DFT results

Calculations on Ti4PbSiN2 in P2/m, #10 with BEEF-vdW (remark: doubtful: it includes the strain energy of another functional's geometry) yield a ΔH_mix relative to Ti2PbN (R-3m) and Ti2SiN (R-3m) of 48.74 meV atom⁻¹.